amorphous oxide with a metal composition of In:Ga:Zn = 1:2:1, O atom (neighbours Ga at 1.81 Å (which has 5 O), Zn at 1.93 Å (4 O), In at 2.15 Å (5 O); 2.72 Å from the defect) at an O vacancy holding two H (charge 0; as two H on metals; the missing O was bonded to 2 In, 1 Ga and 1 Zn; nearest metals Zn at 2.1 Å, In at 2.2 Å, Ga at 2.3 Å, In at 2.4 Å and In at 3.3 Å) by HSE06 ΔSCF on r²SCAN geometries (remark: not checked against measurements; a learned potential made the glass) -> ΔE_B(O 1s) with respect to the pristine-film O average -0.61 eV
a-HfO2/a-Al2O3 stack, O atom (bonded to 1 H at 0.98 Å and 2 Hf at 2.17 to 2.26 Å; bonded to the added H; 2.1 Å into the amorphous HfO2 from the interface) at interstitial H (charge +1; 1.9 Å into the amorphous HfO2 from the interface) in a stack by HSE06 ΔSCF (remark: atoms' shifts narrowly missed their lab check; one small model of the interface; includes a wider rearrangement of the stack) -> O 1s chemical shift from the average binding energy in the bulk-like region of the amorphous HfO2 in the absence of the defect 1.73 eV
amorphous oxide with a metal composition of In:Ga:Zn = 5:1:6, O atom (neighbours Zn at 2.03 Å (which has 4 O), In at 2.10 Å (5 O), In at 2.11 Å (6 O), In at 2.17 Å (6 O); 3.94 Å from the defect) at an O vacancy with one H 2.7 Å away (charge -1; as H on metal; the missing O was bonded to 1 In and 3 Zn; the metals nearest to the vacant site are Zn at 1.6 Å, Zn at 1.8 Å, In at 2.0 Å, Zn at 2.2 Å and Zn at 3.1 Å) by HSE06 ΔSCF on r²SCAN geometries (remark: not checked against measurements; a learned potential made the glass; it may ionize in a larger cell; metals trap two of the electrons, and in HSE06 such forms are almost never as stable as charge +1; without the cell's charged background, about 0.2 eV higher per unit of positive charge) -> ΔE_B(O 1s) with respect to the pristine-film O average -0.11 eV
a-Al2O3/a-In3GaZn2O8 stack, O atom (bonded to 3 Al at 1.79 to 1.86 Å; 2.7 Å from the defect's centre; 1.2 Å into the amorphous Al2O3 from the interface) at an O vacancy (charge 0; 1.1 Å into the amorphous In3GaZn2O8 from the interface) in a stack by r²SCAN ΔSCF on HSE06 geometries (remark: atoms' shifts narrowly missed their lab check; one small model of the interface; includes a wider rearrangement of the stack; atoms move off their sites) -> O 1s chemical shift relative to the same atom in the absence of the defect -0.14 eV
a-Ga-Zn-O (cation ratio Ga:Zn = 1:5), O atom (neighbours Zn at 1.86 Å (which has 3 O), Zn at 1.99 Å (4 O), Zn at 2.05 Å (4 O), Zn at 2.08 Å (5 O); 4.0 Å from the defect) at interstitial H (charge -1; as H on metal; nearest metals Zn at 1.6 Å, Zn at 1.7 Å, Zn at 3.1 Å, Zn at 3.5 Å and Ga at 3.5 Å) by r²SCAN ΔSCF (remark: not checked against measurements; a learned potential made the glass; usually not the lowest form at this charge; includes a lasting rearrangement of the glass; without the cell's charged background, about 0.2 eV higher per unit of positive charge) -> ΔE_B(O 1s) with respect to the pristine-film O average 0.03 eV
a-Al2O3/a-InGaZnO4 stack, O atom (bonded to 1 Al at 1.76 Å, 1 Ga at 1.81 Å and 1 Zn at 2.04 Å; 4.7 Å from the defect's centre; 0.1 Å into the amorphous InGaZnO4 from the interface) at an O vacancy (charge 0; 0.2 Å into the amorphous InGaZnO4 from the interface) in a stack by PBEsol ΔSCF on HSE06 geometries (remark: atoms' shifts narrowly missed their lab check; one small model of the interface) -> O 1s chemical shift from the average binding energy in the bulk-like region of the amorphous InGaZnO4 in the absence of the defect 0.39 eV, initial-state (IS) core-level shift ΔE_IS of O 1s, with the mean binding energy inside the defect-free amorphous InGaZnO4 taken as zero -0.37 eV, final-state relaxation component of the oxygen 1s photoemission shift from the average line inside the amorphous InGaZnO4 before the defect is introduced 0.76 eV
OH-terminated α-cristobalite SiO2(101) bearing 4.9 single Si–OH groups per square nanometer, O atom (in C3H8O2V; bonded to V) of the adsorbed product of the step O-VO(OiPr)2* → O-VHO(OiPr)* + Me2C=O (earlier: VO(OiPr)3 binds at O-H and loses OiPr as iPrOH), 0.61 nm⁻² coverage by PBEsol ΔSCF on r²SCAN+rVV10 geometries (remark: not checked against measurements; the product may have lower forms) -> core-level O 1s binding-energy shift (relative to O bonded to V in gaseous VO(OiPr)3) 0.41 eV
monoclinic ZrO2 (P21/c), Mg on Zr's site next to Sc on Zr's site, charge -1, atom: O with 1 O at 1.49 Å, 1 Mg at 2.05 Å and 1 Zr at 2.23 Å, 2.0 Å from the defect by PBEsol ΔSCF on r²SCAN geometries (remark: such values missed their lab check) -> oxygen 1s core-electron binding energy minus its value at the same site in the defect-free lattice 1.87 eV, O 1s core-level binding energy shift relative to the average over O sites in the perfect crystal 1.65 eV
monoclinic HfO2, Tc on Hf's site, charge +3, atom: O with 1 Tc at 1.80 Å and 2 Hf at 2.27 to 2.32 Å, 1.8 Å from the defect by HSE06 ΔSCF on r²SCAN geometries (remark: such values missed their lab check) -> oxygen 1s core-electron binding energy minus its value at the same site in the defect-free lattice 2.06 eV, O 1s core-level binding energy shift relative to the average over O sites in the perfect crystal 1.80 eV
amorphous In-Zn oxide (In:Zn = 2:1), O atom (neighbours In at 2.00 Å (which has 4 O), In at 2.12 Å (6 O), In at 2.16 Å (6 O); 2.0 Å from the defect) at an O vacancy (charge +2; the missing O was bonded to 3 In and 1 Zn; nearest metals In at 2.0 Å, Zn at 2.4 Å, In at 2.5 Å, In at 2.6 Å and Zn at 3.2 Å) by HSE06 ΔSCF on r²SCAN geometries (remark: not checked against measurements; a learned potential made the glass; without the cell's charged background, about 0.2 eV higher per unit of positive charge) -> ΔE_B(O 1s) with respect to the pristine-film O average 0.27 eV
a-HfO2/a-SiO2 stack, O atom (bonded to 1 Si at 1.67 Å and 2 Hf at 2.03 to 2.25 Å; 2.9 Å from the defect's centre; 0.2 Å into the amorphous SiO2 from the interface) at an O vacancy with added F (charge +1; 1.2 Å into the amorphous HfO2 from the interface) in a stack by r²SCAN ΔSCF on HSE06 geometries (remark: atoms' shifts narrowly missed their lab check; one small model of the interface; includes a wider rearrangement of the stack) -> O 1s chemical shift relative to the same atom in the absence of the defect 0.43 eV
aluminium arsenide (AlAs), defect pair of H at an interstitial site and an O atom occupying an As lattice site (H_i–O_As), charge +2, atom: O with 1 H at 0.98 Å and 2 Al at 1.93 Å, part of the defect by HSE06 ΔSCF on r²SCAN geometries (remark: such values missed their lab check; one k-point can split like atoms by about 0.3 eV) -> ΔE_B(O 1s) relative to O_As (q = +1) 1.68 eV